Simulation summary

Compound & Case & Theory & Remark & Result \\
\hline
α-CaF$_{2}$ & Cr$_{i}$, lowest-energy state along the hop path & r2SCAN meta-GGA & depends on the cell's size; not checked against measurements & relaxation volume in charge state +1 with the Fermi level at the valence band maximum 13.6 Å³; defect relaxation volume in charge state +1 at E$_{F}$ = E$_{CBM}$ 24.4 Å³ \\
zircon-type ZrSiO$_{4}$ & nearest-neighbor La$_{Zr}$–H$_{i}$ pair, ground-state configuration in each charge state & HSEsol & the pair may not be bound; not checked against measurements & relaxation volume in charge state -2 with the Fermi level at the valence band maximum 19.7 Å³; defect relaxation volume in charge state -2 at E$_{F}$ = E$_{CBM}$ 11.6 Å³; gradient of formation energy against tensile biaxial strain, (001) plane, charge -2, p-type limit (E$_{F}$ at VBM) -350 meV/%; dE_f/dε for uniaxial stress ∥ [100] (ε > 0 in tension, q = -2, E$_{F}$ = E$_{VBM}$, min. over orientations) -182 meV/%; maximum strain derivative of the defect formation energy over orientations, uniaxial tension along [100], charge state -2, Fermi level at the VBM -150 meV/% \\